Computed values

| formula | theory | remark | enthalpy of reaction at 298 K [eV] |
|---|---|---|---|
| the reaction WO2Cl2(g) + 1/4 (CH3)3CNH2(g) → W(s) + CO2(g) + 2 HCl(g) + 1/4 NH3(g) | ωB97M(2) with measured sublimation enthalpies | the same calculation in ωB97M-V missed its lab check | 1.92 |